DFT results

crystal & symmetry & method & a-axis lattice constant [Å] & c-axis lattice parameter [Å] & density ρ [g cm⁻³] & average distance from each atom to its closest neighbor [Å] & shortest bond length from Mg to its first coordination sphere [Å] & maximum distance from Mg to its first-shell neighbors [Å] \\
\hline
Mg2PbSbBr3 & P4/mmm & DFT-LDA & 5.762 & 5.968 & 5.173 & 2.881 & 2.881 & 2.984 \\